Calculated properties

Task: estimate the DD-PBE0 on HSE06 geometries result for a substitutional Sr impurity at the Hf site paired with a substitutional Ta impurity at the Hf site (Sr$_{Hf}$–Ta$_{Hf}$) in m-HfO$_2$ (charge -2, spin 1/2, about C1 symmetry, nucleus: Ta with 7 O at 1.94 to 2.29 Å, part of the defect and with the most spin) (remark: transition-metal guests' couplings missed their lab check; much of the isotropic part may be the PAW potential's error; the PAW potential made test molecules' isotropic parts too large; the orbital term is left out, and may be large; the isotropic part lacks core polarization).
Answer: isotropic hyperfine coupling constant of ¹⁸¹Ta -532 MHz